[r2SCAN] Nb4ZnC2 in Cmcm, #63: interband ε2 (0.5 eV) = 61, interband ε2 (0.75 eV) = 51, interband ε2 (1 eV) = 33, interband ε2 (1.25 eV) = 26, interband ε2 (1.5 eV) = 24, interband ε2 (2 eV) = 21
[r2SCAN] Zr6NS in R32, #155: interband ε2 (0.5 eV) = 54, interband ε2 (0.75 eV) = 43, interband ε2 (1 eV) = 35, interband ε2 (1.25 eV) = 28, interband ε2 (1.5 eV) = 25, interband ε2 (2 eV) = 19